Calculated properties

[PET-OMat-S (machine-learned potential)] cubic lanthanum bismuth selenide (LaBi3Se4) in Pm-3m, no. 221: E_form = -0.6 eV/atom
[PET-OMat-S (machine-learned potential)] sudburyite (palladium monoantimonide): E_form = -0.4 eV/atom
[r2SCAN] α-PbO2-type tin(IV) oxide (remark: doubtful: it includes the strain energy of another functional's geometry): E_form = -1.9 eV/atom; vs measured: SnO2 (tetragonal, P42/mnm): formation enthalpy -2.006 eV/atom (298 K)
[MACE-MPA-0 (machine-learned potential)] monoclinic ordered Ba0.5Sr0.5Al4 in C2/m, no. 12: E_form = -0.2 eV/atom